Calculated properties

glaserite-type Mo2NaCs3O8(01-11) surface, top layer a half layer of Cs, then O, from the bulk band edges by HSE → ionization potential (IP) 6.3 eV
La2Zr2O5Se2 in I4/mmm, (001) surface, ending in Se over La, from the bulk band edges by HSE → electron affinity (EA) 3.6 eV